Computed values

| Compound | System | Functional | Remark | Segregation energy from the film's middle (negative if favorable) [eV per Y] |
|---|---|---|---|---|
| free-standing (001) slab of polar orthorhombic (Pca21) ZrO2 with 6 cation layers | polar axis c, 1×2 cell, with 2 × (OH⁻ added on the positive face and H⁺ added on the negative face), doped with 1 Y for Zr and 1 interstitial H per 53 Å² cell, dopants in the outermost cation layer at the polarization's negative face | PBEsol on r2SCAN+rVV10 geometries | the same calculation in r2SCAN+rVV10 missed its lab check | -1.230 |